Calculated properties

Task: estimate the r2SCAN+rVV10 result for tetragonal MgWSe$_4$ (space group I$\bar{4}$).
Answer: ρ 5.05 g cm⁻³ and cohesive energy 4.04 eV atom⁻¹

Q: What does r2SCAN+rVV10 give for triclinic GeSbAsSe$_5$ (space group P$\bar{1}$)?
A: The ρ is 5.12 g cm⁻³, the energy relative to the most stable decomposition products is 6 meV per atom and the cohesive energy is 3.17 eV atom⁻¹.

Q: What does DFT-r2SCAN give for triclinic CsBaSi$_2$NH$_6$F$_{22}$ (space group P1)?
A: The ρ is 2.68 g cm⁻³ and the cohesive energy is 3.85 eV atom⁻¹.

Q: What does DFT-r2SCAN give for trigonal Mo$_3$Ge$_2$ (space group P321)?
A: The ρ is 8.71 g cm⁻³, the energy relative to the most stable decomposition products is 167 meV per atom, the cohesive energy is 4.91 eV atom⁻¹ and the total density of states (TDOS) at E$_F$ is 0.52 per eV per atom.

Task: estimate the DFT-r2SCAN result for monoclinic GeRuO$_3$ (space group P2$_1$/c).
Answer: ρ 7.27 g cm⁻³, energy relative to the most stable decomposition products 75 meV per atom, cohesive energy 5.11 eV atom⁻¹ and total density of states (TDOS) at E$_F$ 0.14 per eV per atom

Task: estimate the DFT-r2SCAN result for orthorhombic Co$_2$Sn$_2$Ge (space group Cmcm).
Answer: ρ 7.89 g cm⁻³, energy relative to the most stable decomposition products 184 meV per atom, cohesive energy 3.83 eV atom⁻¹ and total density of states (TDOS) at E$_F$ 0.79 per eV per atom

Task: estimate the r2SCAN+U result for monoclinic Fe$_3$GaO$_4$F$_4$ (space group Pm).
Answer: ρ 4.84 g cm⁻³ and energy relative to the most stable decomposition products 21 meV per atom

Task: estimate the r2SCAN+rVV10 result for orthorhombic antiperovskite Ba$_3$SiO.
Answer: ρ 4.99 g cm⁻³, energy relative to the most stable decomposition products -32 meV per atom and cohesive energy 4.32 eV atom⁻¹

Task: estimate the DFT-r2SCAN result for monoclinic InTi$_4$N$_5$ (space group C2).
Answer: ρ 5.54 g cm⁻³, energy relative to the most stable decomposition products 40 meV per atom, cohesive energy 6.07 eV atom⁻¹ and total density of states (TDOS) at E$_F$ 0.31 per eV per atom

Q: What does r2SCAN+rVV10 give for monoclinic Sn$_3$MoO$_6$ (space group P2$_1$/c)?
A: The ρ is 6.25 g cm⁻³, the energy relative to the most stable decomposition products is 24 meV per atom, the cohesive energy is 5.14 eV atom⁻¹ and the total density of states (TDOS) at E$_F$ is 0.06 per eV per atom.

Q: What does DFT-r2SCAN give for trigonal TaGe$_9$ (space group P$\bar{3}$1m)?
A: The ρ is 6.99 g cm⁻³, the energy relative to the most stable decomposition products is 326 meV per atom, the cohesive energy is 4.03 eV atom⁻¹ and the total density of states (TDOS) at E$_F$ is 0.47 per eV per atom.

Task: estimate the r2SCAN+U result for Fe3ScO6 (space group Cm).
Answer: ρ 4.41 g cm⁻³ and energy relative to the most stable decomposition products 57 meV per atom